First-principles data

r2SCAN molecular dynamics run on Si(110) surface capped with one H per outermost atom and then modified by adding HCl at an areal density of 3.2 nm⁻², recoil ejection of Cl from the surface, outermost Cl coordinated to 1 Si of the surface, kicked straight out along the normal, lateral cell area 1.25 nm², 0 K (remark: not checked against measurements) finished: outward translational energy of desorbed Cl2(SiH) (estimated, 5.304 eV recoil) = 0.00 eV, estimated outward kinetic energy E_k retained by the chlorine atom after ejection by a recoil of 6.583 eV = 0.48 eV